First-principles data

Sr2Pd3AuGa4 (P-4m2) by HSE06 → electronic density of states near the Fermi level (within about 0.4 eV) 0.413 states/eV per atom